DFT results

Compound  Case  Theory  Remark  ¹¹⁵In nuclear quadrupole coupling constant (C_Q) [MHz]  Electric-field-gradient (EFG) asymmetry η
amorphous InGaZnO4 of low density (4.75 g/cm³)  In atom (with a share of the trapped electrons; neighbours O at 2.12, 2.13, 2.25, 2.28 and 2.37 Å; nearest metal In at 2.80 Å; 2.38 Å from the defect) at an O vacancy holding one H (charge -1; as H on metal; the missing O was bonded to 2 In and 1 Zn; nearest metals In at 1.4 Å, In at 2.4 Å, Zn at 2.6 Å, Ga at 3.1 Å and In at 3.7 Å)  DFT-r2SCAN  such values missed their lab check, which had only other elements; a learned potential made the glass; metals trap two of the electrons, and in HSE06 such forms are almost never as stable as charge +1  213  0.59